First-principles data

Formula  Theory  Remark  Valence offset (film less substrate) [eV]  Conduction offset (film less substrate) [eV]
orthorhombic SrCO3(001) on top of hexagonal InGaO3(0001)  r²SCAN+rVV10 with HSE06 band edges  -  0.38  3.48
cubic CdS(100) on top of tetragonal ZnSnP2(100), coincidence cell 3  HSE06  not checked against measurements  -0.81  -0.42
cubic RuSi(100) on top of rock-salt MgO(100)  r²SCAN+rVV10 with HSE06 band edges  -  3.24  -2.75
monoclinic Al2O3(100) on top of tetragonal KrF2(112)  r²SCAN+rVV10 with HSE06 band edges  -  2.49  4.49